DFT results

| Crystal | Space group | Functional | Lowest optical phonon at the zone centre (negative if imaginary) [cm⁻¹] |
|---|---|---|---|
| Mg2ScPd | F-43m | PBEsol | 104.0 |
| Zr<sub>4</sub>C<sub>2</sub>TeSe | P-6m2 | PBEsol | 98.03 |
| InCu<sub>3</sub>Au<sub>4</sub>Sn<sub>4</sub> | C2/m | PBEsol | 20.90 |
| SrScCuSeTe2 | Cmcm | PBEsol | 52.92 |
| Ti<sub>6</sub>Co<sub>5</sub>Cu | Immm | PBEsol | 60.15 |
| YPd<sub>7</sub>Si<sub>2</sub> | I4/mmm | SevenNet-l3i5 (machine-learned potential) | 64.53 |
| Al<sub>2</sub>PAs | I-42d | MACE-MPA-0 (machine-learned potential) | 117.0 |
| Zr3Ti2Ag | P4/mmm | PBEsol | 75.80 |